Simulation summary

We ran DFT-r2SCAN on Ba3Zn9Ga2 (space group Immm) and found that its reflectance dip wavelength is 460 nm and its reflectance at the dip is 50 %. We ran r2SCAN+rVV10 on Y2Fe (space group I4/mmm) and found that its reflectance dip wavelength is 390 nm and its reflectance at the dip is 40 %. When Ir2TiAl (space group I4/mmm, no. 139) is calculated with DFT-r2SCAN, the reflectance dip wavelength is 650 nm and the reflectance at the dip is 46 %. We ran DFT-r2SCAN on TaRh3 (space group R-3m, no. 166) and found that its reflectance dip wavelength is 650 nm and its reflectance at the dip is 52 %. We ran DFT-r2SCAN on Zr6SiTe2 (space group P-62m) and found that its reflectance dip wavelength is 430 nm and its reflectance at the dip is 40 %. We ran DFT-r2SCAN on Mg3PtAl3Si2 (space group P-62m, no. 189) and found that its reflectance dip wavelength is 480 nm and its reflectance at the dip is 52 %. We ran DFT-r2SCAN on HfRh4Zn2Sn (space group P4/mmm) and found that its reflectance dip wavelength is 670 nm and its reflectance at the dip is 46 %. When HfZrMnIr (space group F-43m, no. 216) is calculated with DFT-r2SCAN, the reflectance dip wavelength is 630 nm and the reflectance at the dip is 50 %.